formula, space group, case, method, A_iso(¹³C) [MHz], b(¹³C) (where A∥ = a + 2b) [MHz], Voronoi spin population of the atom [electrons]
4H-SiC, "P63mc, No. 186", "substitutional B impurity at the C site, 4H polytype, charge 0, spin 1/2, on the quasi-cubic site of C, about C1 symmetry, nucleus: C with 4 Si at 1.87 to 1.90 Å, 3.15 Å from the atom with the most spin", DD-PBE0 on HSE06 geometries, 1.98, 2.82, 0.023